Computed values

| compound | space group | method | result |
|---|---|---|---|
| HfVSi2C4 | P3m1 | r²SCAN | mass density 5.803 g/cm^3; mean NN distance 1.926 Å; unit-cell parameter a 3.211 Å; cell length c 10.69 Å; average V-site bond length (4 nearest neighbors) 1.958 Å |
| Mo7Ta | No. 123 | r²SCAN | mass density 11.14 g/cm^3; mean NN distance 2.738 Å; unit-cell parameter a 4.476 Å; cell length c 6.347 Å; average Mo-site bond length (8 nearest neighbors) 2.742 Å |